{"compound": "HfNb2B6", "space_group": "P6/mmm", "method": "r2SCAN", "Re(ε) at 633 nm": -11, "ε_2 at 633 nm": 14}
{"compound": "Mg3PdZn", "space_group": "C2/m, monoclinic", "method": "r2SCAN", "Re(ε) at 633 nm": -22, "ε_2 at 633 nm": 22}